We ran r2SCAN on KBS₂ (R-3c) and found that its effective mass of electrons is 3.10 m0.
We ran r²SCAN+U on CaLa₂MnO₆ (R-3) and found that its bulk modulus B is 138 GPa.
When K2CaUS4 (P2/m) is calculated with r²SCAN+rVV10, the DOS effective mass md* of the conduction band is 2.8 m0, the effective density of states at the conduction band edge at room temperature is 1.1e+20 per cm³, the splitting between the lowest CB and the next like-spin CB is 0.15 eV, the ΔE from CBM to opposite-spin CBM is 0.85 eV, the effective mass of holes is 2.0 m0 and the density-of-states mass md* for holes is 3.0 m0.
When Sr₂Mg₄Zn₃Ga (P-4m2) is calculated with r2SCAN, the number of 3d electrons per zinc atom in filled states is 10, the centroid of the occupied Zn 3d PDOS (EF = 0) is -7.35 eV, the number of 4s electrons per gallium atom in filled states is 1.7, the centroid of the occupied Ga 4s PDOS (EF = 0) is -5.99 eV, the number of 4p electrons per gallium atom in filled states is 3.6 and the centroid of the occupied Ga 4p PDOS (EF = 0) is -1.81 eV.